Computed values

Task: estimate the PBEsol result for PtCu3 [Pmmm, No. 47].
Answer: compression modulus 193 GPa